Crystal  Case  Method  Ir-Cl distance (new bond in the first product) [Å]  Ir-Cl Mayer bond order (new bond in the first product)  Hirshfeld charge on the Ir in the first product [e]  B-O distance (new bond in the second product) [Å]  B-O Mayer bond order (new bond in the second product)  Hirshfeld charge on the B in the second product [e]
Ir(acac)(COD) + BCl3 → Ir(COD)Cl + BCl2OC(CH3)(CHC(CH3)(O)) (gas phase)  acac: acetylacetonate, cod: 1,5-cyclooctadiene  ωB97X-D3(BJ)  2.29  0.84  0.24  1.50  1.82  0.14